Calculated properties

Au3Ga2Al, (001) slab, about 10 Å thick ({001} on the underlying tetragonal axes), with Ag for the outermost Au by r2SCAN meta-GGA -> calculated VBM–CBM gap 0.00 eV
ordered La2S0.5Se2.5 [No. 71], (100)-oriented surface, 8.6 Å film by HSE06 hybrid DFT -> calculated VBM–CBM gap 2.42 eV
Cr3N [No. 182], (11-20)-oriented surface, 11.5 Å film by HSE12s -> calculated VBM–CBM gap 0.00 eV
LaNiRuGe2 [No. 119], (100)-oriented surface, 10.2 Å film by DFT-LDA -> calculated VBM–CBM gap 0.00 eV
anticotunnite Li2O by DFT (PBEsol) -> calculated VBM–CBM gap 5.66 eV; vs lab value: Li2O (Fm-3m): band gap 8.0 eV (single crystal)
TlNi3O6 [No. 12], (010)-oriented surface, 12.7 Å film by DFT (PBEsol) -> calculated VBM–CBM gap 0.00 eV
Co3Ni [No. 166], (11-20)-oriented surface, 6.1 Å film by HSE03 -> calculated VBM–CBM gap 0.00 eV
ordered BaS0.25Se0.75 [No. 166], (11-20)-oriented surface, 9.2 Å film by HISS -> calculated VBM–CBM gap 3.13 eV
Cu3Sn [No. 139], (100)-oriented surface, 3.8 Å film by HSE06 hybrid DFT -> calculated VBM–CBM gap 0.00 eV; vs lab value: bulk Cu3Sn (phase not stated): band gap 0 eV (a metal, no gap)
Sr2Ag2In [No. 127], (100)-oriented surface, 8.1 Å film by HSE06 hybrid DFT -> calculated VBM–CBM gap 0.00 eV
Cu2CrS4 [I-42m], sheet, 1 layer by HSE06 hybrid DFT -> calculated VBM–CBM gap 1.25 eV
Hf5In2, (100) slab, about 13 Å thick ({211} on the underlying cubic axes), with Sc for the outermost Hf by HSEsol+SOC -> calculated VBM–CBM gap 0.00 eV
Zr2FeSi2 [No. 127], (100)-oriented surface, 6.1 Å film by DFT-LDA -> calculated VBM–CBM gap 0.00 eV
ordered Mg0.5Cd0.5S0.5Te0.5 [No. 160], (11-20)-oriented surface, 8.6 Å film by AM05 -> calculated VBM–CBM gap 1.92 eV
Li2ZrF6 [No. 162] by r2SCAN+D3(BJ)-ATM -> calculated VBM–CBM gap 7.50 eV
SrCaSi [P4/nmm] by DFT (PBEsol) -> calculated VBM–CBM gap 0.28 eV